Q: What does r2SCAN give for a substitutional S impurity at the O site (SO) in beta-Ga$_2$O$_3$ (C2/m, #12) (charge +4, on the O site with 3 Ga at 1.84 to 1.94 Å, atom: Ga with 4 O at 1.86 to 2.06 Å and 1 S at 2.39 Å, 2.3 Å from the defect) (remark: metastable, as the same atoms form a lower defect)?
A: The QTAIM atomic charge of Ga in the ground state is 1.89 e and the Bader charge difference Δq of Ga (defective minus pristine crystal) is -0.11 e.